Simulation summary

DFT-LDA gives Pb(In) (site 1 of 2) in Al1 As6 Ga1 In4 [No. 21] (1 in 8) a computed energy gap between occupied and unoccupied states of 0.000 eV. SOGGA11 predicts that Zn(Al) (next to 3 As and 1 Sb) in Al2 As4 In5 Sb3 [No. 8] (1 in 6) has a computed energy gap between occupied and unoccupied states of 0.000 eV. r2SCAN+D3(BJ) predicts that Hg substituting for Ga (site 3 of 4) in Ga4Al3N5P2 [Cm] (1 in 8) has a computed energy gap between occupied and unoccupied states of 0.000 eV. HSE gives Cr(Ti) in orthorhombic perovskite BTO (1 in 8) a computed energy gap between occupied and unoccupied states of 2.539 eV, a total spin moment ms of the cell of 2 μB and a largest local spin magnetic moment μ_spin of 1.727 μB. DFT-LDA gives Se(S) in Cu2 S2 Si1 Te2 Zn1 [No. 42] (1 in 8) a computed energy gap between occupied and unoccupied states of 0.065 eV. B1WC gives Ru substituting for Si (site 1 of 2) in kyanite (Al2SiO5) [P-1] (1 in 4) a computed energy gap between occupied and unoccupied states of 2.564 eV. HSE predicts that Ga(Ge) (site 1 of 3) in ordered Sn₀.₁₈₇₅Ge₀.₁₈₇₅Si₀.₆₂₅ [No. 8] (1 in 6) has a computed energy gap between occupied and unoccupied states of 0.000 eV. DD-r2SCANH gives neutral V(F) (site 5 of 6) in Ca1 F6 Hg1 Tl2 [No. 1] (30-atom cell) a computed energy gap between occupied and unoccupied states of 2.607 eV, a total spin moment ms of the cell of 1 μB and a largest local spin magnetic moment μ_spin of 0.281 μB. HSE gives neutral V(Si) (site 2 of 2) in Ge3 Si2 Sn1 [No. 115] (24-atom cell) a computed energy gap between occupied and unoccupied states of 0.000 eV. GGA-PBEsol gives Ge3 In2 N8 Zn3 [No. 6] a computed energy gap between occupied and unoccupied states of 0.089 eV. r²SCAN predicts that neutral Oᵢ in Ba1 Pt1 Te1 [No. 194] (24-atom cell) has a computed energy gap between occupied and unoccupied states of 0.000 eV. SOGGA predicts that Pb(In) (next to 2 P and 2 Sb) in ordered InP₀.₂₅As₀.₂₅Sb₀.₅ [No. 115] (1 in 16) has a computed energy gap between occupied and unoccupied states of 0.000 eV. TM predicts that Ir(Li) in lithium niobite (LiNbO₂) (25% Ir) (remark: doubtful: the moment doesn't fit the electron count, so bands are partly filled on this k-mesh) has a computed energy gap between occupied and unoccupied states of 0.000 eV. rVV10 predicts that Bi(Se) in Br1 Co1 Se1 [No. 2] (1 in 12) has a computed energy gap between occupied and unoccupied states of 0.015 eV. r²SCAN gives neutral As(Ga) (site 1 of 3) in As2 Ga3 In3 Sb4 [No. 156] (36-atom cell) a computed energy gap between occupied and unoccupied states of 0.000 eV. HSE gives Si substituting for In (site 1 of 8) in In4P3As [Pm] (1 in 16) a computed energy gap between occupied and unoccupied states of 0.000 eV. r2SCAN+D3(BJ)-ATM gives Si(Al) (site 1 of 2) in Al2 As1 B4 N5 [No. 8] (1 in 8) (remark: doubtful: the cell isn't fully relaxed) a computed energy gap between occupied and unoccupied states of 0.000 eV. BEEF-vdW predicts that In(Ti) in ordered BaZr₀.₅Ti₀.₅O₃ [No. 225] (1 in 4) has a computed energy gap between occupied and unoccupied states of 0.000 eV. HSE gives Cl(S) (site 1 of 6) in ordered Cd₀.₈₇₅Hg₀.₁₂₅S₀.₇₅Te₀.₂₅ [No. 156] (1 in 18) a computed energy gap between occupied and unoccupied states of 0.000 eV. BLYP predicts that neutral Fᵢ in ordered InP₀.₁₂₅As₀.₇₅Sb₀.₁₂₅ [No. 25] (32-atom cell) has a computed energy gap between occupied and unoccupied states of 0.000 eV. HSE predicts that a neutral Al vacancy (site 1 of 6) in GaAl6N3P4 [R3m] (42-atom cell) has a computed energy gap between occupied and unoccupied states of 0.000 eV. HSE gives Mg substituting for Mn (next to 4 Co and 4 Mn) in Mn2CoAl [F-43m] (1 in 16) (remark: doubtful: the moment doesn't fit the electron count, so bands are partly filled on this k-mesh) a computed energy gap between occupied and unoccupied states of 0.000 eV, a total spin moment ms of the cell of 62.01 μB and a largest local spin magnetic moment μ_spin of 3.756 μB. r2SCAN+D4 predicts that neutral Ag(As) in ordered Sr₀.₅Ca₀.₅AgAs [No. 164] (24-atom cell) has a computed energy gap between occupied and unoccupied states of 0.000 eV. OFR2 predicts that neutral V(Se) (site 2 of 4) in Pb7 Se8 Sn1 [No. 2] (32-atom cell) has a computed energy gap between occupied and unoccupied states of 0.054 eV. DFT-LDA gives neutral In(P) (site 1 of 3) in Al2 As3 In4 P3 [No. 156] (48-atom cell) a computed energy gap between occupied and unoccupied states of 0.000 eV. OFR2 predicts that GaAl5N3P3 [P3m1] has a computed energy gap between occupied and unoccupied states of 0.000 eV. DD-PBE0 gives As substituting for Se (next to 2 Ag, 3 Ca and 1 Y) in Ca2YAgSe4 [P2/m] (1 in 16) a computed energy gap between occupied and unoccupied states of 0.000 eV. PBEsol+D3 gives ordered Hg₀.₇₅Zn₀.₂₅S [No. 215] a computed energy gap between occupied and unoccupied states of 0.154 eV. vdW-DF3-opt2 predicts that Au substituting for Al in Ti4AlN3 [P63/mmc] (16.7% Au) has a computed energy gap between occupied and unoccupied states of 0.000 eV. GGA-PBEsol predicts that F(O) (site 1 of 3) in B2 Cu1 O6 Sn1 [No. 2] (1 in 18) has a computed energy gap between occupied and unoccupied states of 0.000 eV. M06-SX predicts that Bi(Si) in In1 Si1 Te3 [No. 162] (25% Bi) (remark: doubtful: a hybrid seldom loses a moment, so this one has probably kept a false state from its start) has a computed energy gap between occupied and unoccupied states of 0.000 eV, a total spin moment ms of the cell of 0.000 μB and a largest local spin magnetic moment μ_spin of 0.000 μB. HISS gives Bi(Ge) in Ge1 O5 Sr3 [No. 215] (1 in 4) a computed energy gap between occupied and unoccupied states of 1.932 eV, a total spin moment ms of the cell of 1 μB and a largest local spin magnetic moment μ_spin of 0.206 μB.